| Crystal | Space group | Method | Remark | Result |
|---|---|---|---|---|
| tetragonal Ca-Ti-Ir-Al compound CaTiIrAl | #93 | optB88-vdW | doubtful: it includes the strain energy of another functional's geometry | energy per atom referenced to the F-43m atomic arrangement 94.45 meV atom⁻¹ |
| cubic tantalum iridium germanide (TaIrGe) | #215 | HISS | doubtful: it includes the strain energy of another functional's geometry | energy per atom referenced to the F-43m atomic arrangement 363.1 meV atom⁻¹ |
| TaCoSi | P-42m | LDA (VWN) | doubtful: it includes the strain energy of another functional's geometry | energy per atom referenced to the F-43m atomic arrangement 349.9 meV atom⁻¹ |
| LiScPdGe | P-43m | SCAN | doubtful: it includes the strain energy of another functional's geometry | energy per atom referenced to the F-43m atomic arrangement 261.0 meV atom⁻¹ |
| tetragonal hafnium iridium antimonide (HfIrSb) | #129 | PBEsol | - | energy per atom referenced to the F-43m atomic arrangement 322.8 meV atom⁻¹ |
| cubic molybdenum manganese arsenide (MoMnAs) | #215 | AM05 | doubtful: it includes the strain energy of another functional's geometry | energy per atom referenced to the F-43m atomic arrangement 255.4 meV atom⁻¹ |
| tetragonal Ta-Ru-Co-Ga compound TaRuCoGa | #111 | r2SCAN | doubtful: it includes the strain energy of another functional's geometry | energy per atom referenced to the F-43m atomic arrangement -22.77 meV atom⁻¹ |
| cubic Zr-Ir-Cu-Al compound ZrIrCuAl | #215 | vdW-DF-cx | doubtful: it includes the strain energy of another functional's geometry | energy per atom referenced to the F-43m atomic arrangement 74.28 meV atom⁻¹ |
| cubic Mn-Rh-Co-Al compound MnRhCoAl | #215 | PBEsol | - | energy per atom referenced to the F-43m atomic arrangement 43.80 meV atom⁻¹; Poisson's ratio νH in the Hill approximation 0.293; speed of sound (longitudinal, polycrystalline) 6.364 km s⁻¹; vt (polycrystal) 3.446 km s⁻¹; θD^el 495.4 K |
| cubic Pd-Ag-Zn-Al compound PdAgZnAl | #215 | AM05 | doubtful: it includes the strain energy of another functional's geometry | energy per atom referenced to the F-43m atomic arrangement -7.534 meV atom⁻¹ |
| tetragonal Li-Zr-Pd-Al compound LiZrPdAl | #129 | r²SCAN+rVV10 | doubtful: it includes the strain energy of another functional's geometry | energy per atom referenced to the F-43m atomic arrangement 188.1 meV atom⁻¹ |
| cubic Li-Zr-Ni-In compound LiZrNiIn | #215 | HSE06 | doubtful: it includes the strain energy of another functional's geometry | energy per atom referenced to the F-43m atomic arrangement 194.2 meV atom⁻¹ |